Computed values

LAK ΔSCF on r2SCAN geometries run on amorphous In-Zn-O with In:Zn = 1:1, In atom (neighbours O at 2.10, 2.15, 2.18, 2.24 and 2.62 Å; H at 1.82 Å; nearest metal In at 3.26 Å; 1.82 Å from the defect) at an O vacancy holding one H (charge -1; as H on metal; the missing O was bonded to 1 In and 3 Zn; nearest metals Zn at 2.2 Å, Zn at 2.2 Å, Zn at 2.2 Å, In at 2.3 Å and Zn at 2.7 Å) (remark: not checked against measurements; a learned potential made the glass; it may ionize in a larger cell; metals trap two of the electrons, and in HSE06 such forms are almost never as stable as charge +1; without the cell's charged background, about 0.2 eV higher per unit of positive charge) finished: core-level In 3d binding-energy shift (relative to its element's mean in the defect-free film) = -0.04 eV
optB86b-vdW on r2SCAN geometries run on niobium (Im-3m), substitutional manganese atom finished: magnetic moment of Mn = 2.04 μB
DFT-r2SCAN run on V_O + H near the interface of a-La2O3 on a-SiO2, 2.4 Å deep in a-La2O3, measured from interface 1 (remark: one site in one model; the glass itself may hold the carrier; a lower electronic state wasn't relaxed; includes a wider rearrangement of the stack; the same calculation in HSE06 missed its lab check) finished: transition level above valence band of amorphous La2O3 (0/-1) = 3.51 eV
PBEsol ΔSCF on r2SCAN+rVV10 geometries run on bare cubic TaN(100), distorted, surface Ta atom (bonded to 4 N, and to P of the adsorbate; 0.7 Å below the adsorbate-free surface's top heavy atom; one of 2 alike) beside reacted PCl3 (split into P (on N and Ta) and 3 × Cl (on Ta)), coverage 0.65 per nm² (remark: its lab check passed, but had no case like this; the thin slab distorts; the surface is metastable, as it has a lower form; the slab is probably too thin, so it may be 0.4 eV off; other products may be lower) finished: core-level Ta 4f7/2 binding-energy shift (relative to the substrate's own line) = -0.59 eV
RPBE//rev-vdW-DF2 run on Al(CH3CH(CH2)CH3)3 adsorbed on Al/Sc-terminated Al3Sc(111) precovered with 6.9 Cl per nm², simulation cell of 2.03 nm² in the surface plane (remark: the same calculation in rev-vdW-DF2 missed its lab check on clean surfaces; it binds differently on the clean surface) finished: change in adsorption energy from the clean surface (positive if weaker) = 0.49 eV
DFT-r2SCAN run on non-crystalline In–Ga–Zn oxide with [In]:[Ga]:[Zn] = 4:1:1, O atom (bonded to 3 In and 1 Zn; 3.93 Å from the defect) at interstitial H (charge -1; as a hydroxyl; nearest metals Zn at 2.5 Å, In at 2.5 Å, In at 2.7 Å, In at 2.8 Å and In at 3.0 Å) (remark: such values missed their lab check; a learned potential made the glass; metals trap two of the electrons, and in HSE06 such forms are almost never as stable as charge +1; includes a lasting rearrangement of the glass) finished: quadrupole coupling C_Q of ¹⁷O = 2.52 MHz, field-gradient asymmetry η = 0.87
rev-vdW-DF2 run on reaction RhCp(CO)2* → RhCp(CO)* + CO* on Rh(211) precovered with 7.9 O per nm², simulation cell of 1.78 nm² in the surface plane (remark: this method missed its lab check on clean surfaces' barriers; the barrier may be too high, as the path starts above the reactants' lowest state; the layer rearranges into a higher form than its reference, and a lower one may exist) finished: energy of the transition state relative to the gas-phase reactant = -1.61 eV, energy of the transition state less that on the clean surface, both relative to the gas = 3.00 eV
RPBE on r2SCAN+rVV10 geometries run on single Cd atom on free-standing ML 1H-MoTe2 with one empty Te column (remark: not checked against measurements; may not be converged; at its deepest site the atom has taken the place of one Mo, which it pushed off) finished: barrier to pass through the sheet from its deepest site = 0.73 eV
DFT-HSE06 run on Ga7AlAs8 (F-43m), Mo on Al's site, an ordered alloy (remark: a charge may not be stable) finished: emission width at 300 K (hole capture at charge 0) = 0.23 eV
DFT-HSE06 run on 4H-silicon carbide, substitutional tantalum on the silicon site, 4H polytype, q = -1, S = 1, Si(k) site, ≈C_3v finished: net spin on all the C atoms = 0.45 electrons, net spin on all the Si atoms = 0.49 electrons, net spin on all the Ta atoms = 1.06 electrons
r2SCAN + harmonic transition-state theory run on iridium monosilicide (Pnma), sulfur interstitial migration, sulfur substitutes for and ejects a lattice silicon atom during migration, along [001], where diffusion is fastest (remark: not checked against measurements; one saddle of the network is mostly a move of host atoms, with an assumed prefactor; most of the impurity would be trapped at vacancies, so a measured diffusivity would be lower) finished: log10 of the diffusivity in m²/s (100 °C) = -31.1, log10 of the diffusivity in m²/s (400 °C) = -19.8, log10 of the diffusivity in m²/s (800 °C) = -14.6, activation energy of diffusion (Arrhenius slope at 400 °C) = 1.86 eV, log10 of the diffusion prefactor D0 in m²/s (400 °C) = -5.9
DFT-PBEsol run on pristine Ag(111) slab, band of the rock of CH3 bonded to N (the highest in wavenumber of 3 such; one mode per cell) at the reacting site after the step SiMe3(NMe2) → SiMe3* + NMe2*, lateral cell size 1.2 nm² (remark: such values missed their lab check in r2SCAN+rVV10; the product may have lower forms) finished: harmonic wavenumber = 1153 cm-1
RPBE on r2SCAN+rVV10 geometries run on a shorted capacitor of wurtzite AlN (0001) between Ti-ended TiN(111) electrodes, 8 cation planes thick, rock-salt TiN strained to fit the film, abrupt single-domain model, with 1/3 N removed for each outermost cation at its top interface (remark: not checked against measurements) finished: energy difference between the polarities (polarized up minus down) = -0.04 J/m²
ωB97X-D3(BJ) run on pre-reactive complex for gas-phase ligand exchange between WH3Cl3 and BH3 to form WH4Cl2 and BH2Cl, in the singlet electronic state finished: W-Cl distance (bond that the reaction breaks) = 2.29 Å, W-Cl Mayer bond order (bond that the reaction breaks) = 1.18, B-H distance (bond that the reaction breaks) = 1.29 Å, B-H Mayer bond order (bond that the reaction breaks) = 0.60, W-H distance (bond that the reaction forms) = 1.89 Å, W-H Mayer bond order (bond that the reaction forms) = 0.35
DFT-r2SCAN run on amorphous Ga-Zn oxide (Ga:Zn = 1:5), O atom (bonded to 4 Zn; 2.98 Å from the defect) at an O vacancy holding one H (charge +1; as H on metal; the missing O was bonded to 4 Zn; nearest metals Zn at 1.8 Å, Zn at 1.9 Å, Zn at 2.6 Å, Zn at 2.7 Å and Zn at 3.1 Å) (remark: such values missed their lab check; a learned potential made the glass) finished: quadrupole coupling C_Q of ¹⁷O = -1.71 MHz, field-gradient asymmetry η = 0.03
RPBE run on Nb adatom at a close-packed Cu(100) step (remark: the same calculation in r2SCAN+rVV10 missed its lab check on metal adatoms; the adatom is metastable, as it's lower once it enters or rearranges the surface; functionals disagree on its spin) finished: adsorption energy at the step's foot, from the free atom (negative if bound) = -3.916 eV
optB88-vdW//rev-vdW-DF2 run on the reaction 5 MoO2Br2(g) + 8 SiHCl3(g) + 18 H2(g) → Mo5Si3(s) + 5 SiBr2(g) + 24 HCl(g) + 10 H2O(g) (remark: this method missed its lab check, putting depositions too far uphill) finished: electronic reaction energy = 20.49 eV, reaction free energy with each gas at 1 bar (200 °C) = 15.47 eV, reaction free energy with each gas at 1 bar (300 °C) = 14.11 eV, reaction free energy with each gas at 1 bar (400 °C) = 12.79 eV
LAK on r2SCAN geometries run on amorphous Ga-Zn-O with Ga:Zn = 1:2, Zn atom (neighbours O at 1.90, 1.93 and 1.99 Å; H at 1.71 Å; nearest metal Zn at 2.90 Å; 1.71 Å from the defect) at an O vacancy holding one H (charge 0; as H on metal; the missing O was bonded to 1 Ga and 2 Zn; nearest metals Zn at 1.7 Å, Ga at 1.9 Å, Zn at 2.3 Å, Zn at 3.2 Å and Zn at 3.4 Å) (remark: not checked against measurements; a learned potential made the glass; it may ionize in a larger cell; the isotropic part lacks core polarization; this form is never the stable one in HSE06) finished: isotropic ⁶⁷Zn hyperfine coupling = 42.4 MHz, principal ⁶⁷Zn hyperfine value (smallest in size) = 38.2 MHz, principal ⁶⁷Zn hyperfine value (middle in size) = 39.6 MHz, principal ⁶⁷Zn hyperfine value (largest in size) = 49.4 MHz
optB86b-vdW on r2SCAN geometries run on ScAl (Pm-3m), Ni migration by the vacancy mechanism, on Al's site, paired with a vacancy of Al (remark: the same calculation in r2SCAN missed its lab check; the whole cell distorts, so it may depend on the cell's size) finished: activation energy of diffusion at a fixed vacancy concentration = 2.06 eV
DFT-HSE06 run on zinc-blende GaSb (F-43m), Si on Sb's site next to a vacancy of Sb, in its lowest form at each charge (remark: not checked against measurements) finished: relaxation volume (charge 0) = -27.6 Å³, slope of the formation energy with tensile biaxial strain in the (001) plane (charge 0, minimum over orientations) = 71 meV/%, slope of the formation energy with tensile biaxial strain in the (001) plane (charge 0, maximum over orientations) = 171 meV/%, slope of the formation energy with tensile strain under uniaxial stress along [110] (charge 0, minimum over orientations) = 20 meV/%, slope of the formation energy with tensile strain under uniaxial stress along [110] (charge 0, maximum over orientations) = 146 meV/%
rev-vdW-DF2 run on SiH3 adsorbed on Si-terminated NbSi2(10-12) precovered with 16.9 Nb per nm², 1.53 nm² cell (remark: the surface itself rearranges; the layer rearranges into a lower form than its reference; an adsorbed state may be short-lived; the layer is metastable) finished: net Bader charge on the adsorbate = -1.02 e, work function change on adsorption = 0.11 eV, highest harmonic wavenumber of the adsorbate = 2071 cm-1
RPBE run on isolated Pd adatom on the clean (001) surface of tetragonal β-Mo2N-type W2N (remark: the same calculation in r2SCAN+rVV10 missed its lab check on barriers; the surface is metastable, as it has a lower form) finished: hopping diffusion barrier in the second easiest direction = 1.331 eV
DD-r2SCAN run on theta-Al2O3 (C2/m), N on O's site next to interstitial H, in its lowest form at each charge (remark: the pair may not be bound; not checked against measurements) finished: relaxation volume (charge -2, Fermi level at the valence band top) = 9.7 Å³, relaxation volume (charge -2, Fermi level at the conduction band bottom) = -4.8 Å³, slope of the formation energy with tensile biaxial strain in the (001) plane (charge -2, Fermi level at the valence band top) = -160 meV/%, slope of the formation energy with tensile strain under uniaxial stress along [100] (charge -2, Fermi level at the valence band top) = -63 meV/%
r2SCAN + T-matrix run on zincblende gallium arsenide (F-43m), substitutional cadmium on the gallium site, net charge -1 e (remark: not checked against measurements; the defect's scattering is probably a little low; a charged defect's resonance can depend on the cell's size) finished: lowest resonant phonon-scattering frequency (sharp or broad, from the scattering phase shifts) = 1.7 THz